{"compound": "freestanding (0001)-oriented film of wurtzite ZnO (P63mc, 6 cation layers thick)", "system": "adsorption of OH⁻ at the positive polar face and H⁺ at the opposite face, each at an areal density of 4 per 36 Å², 2×2 cell", "method": "r2SCAN+rVV10", "remark": "not checked against measurements; without spin, though a triplet is lower in r2SCAN+rVV10", "mean bond distance from O to its 3 nearest-neighbor cations at the surface the polarization points away from [Å]": 1.97, "mean QTAIM charge of O coordinated by 3 cations at the negative-polarization surface [e]": -1.26, "mean metal–OH distance for OH bonded to 3 metal atoms at the negative polar face [Å]": 2.09, "avg. Bader partial charge of OH (bound to 3 cations, negative polar surface) [e]": -0.65, "mean Bader charge of H2O bound to no cations (at the polarization's negative face) [e]": -0.04}
{"compound": "vacuum-separated Hf₀.₅Zr₀.₅O₂ (001) slab containing 6 cation planes and constructed from the non-centrosymmetric orthorhombic structure (space group Pca2_1)", "system": "after uptake of 2 H₂O on each of the two surfaces of a 26 Å² cell, polar axis [001], Hf and Zr occupying alternate planes, face polarity assigned from the original cut", "method": "r2SCAN+rVV10", "remark": "not checked against measurements; the film left that phase as it relaxed, and what it became depends on the search", "mean bond distance from O to its 3 nearest-neighbor cations at the surface the polarization points away from [Å]": 2.08, "mean QTAIM charge of O coordinated by 3 cations at the negative-polarization surface [e]": -1.29}